Simulation summary

* CuHg2BS4 [I-4, no. 82]: DFT (r2SCAN) lattice constant a 5.495 Å, lattice constant c 10.19 Å, density 6.519 g/cm³, mean distance to the nearest neighbour 2.146 Å, shortest distance from S to its first shell of neighbours 1.943 Å, longest distance from S to its first shell of neighbours 1.943 Å
* ZrTaAlC [Cm, no. 8]: TASK density of states within about 0.4 eV of the Fermi level 0.304 states/eV per atom
* rocksalt PbSe, +3% [110]/[001] shear strain: M11 calculated band gap 4.59 eV [experiment: unstrained PbSe (rocksalt, Fm-3m): band gap = 0.26 eV (direct)]
* TaMoRuPt [Pmmm, no. 47]: DFT-PBEsol (remark: without LO-TO splitting) highest zone-center phonon 225 cm-1
* PbGe2Te3 [Cm, no. 8], (001) biaxial strain, ε = -1%: DFT (r2SCAN) longest distance from Te to its first shell of neighbours 3.574 Å, strain normal to the (001) plane 1.032 %
* K2PbSTe [P2_1/m, no. 11], +2.4% [100]/[010] shear strain: DFT (r2SCAN) lowest optical phonon at the zone centre (negative if imaginary) 35.59 cm⁻¹, mean electronic relative permittivity 5.010, long-wavelength refractive index (mean over directions) 2.238
* Cu5Ga [Cmmm, no. 65]: SevenNet-0 (machine-learned potential) volume 12.3 Å³/atom
* ScInZr2C4 [Cmmm, no. 65]: DFT-PBEsol lowest optical phonon at the zone centre (negative if imaginary) 119.5 cm⁻¹, electron-phonon coupling constant λ 0.428, electrons' mean free path at 300 K 5.275 nm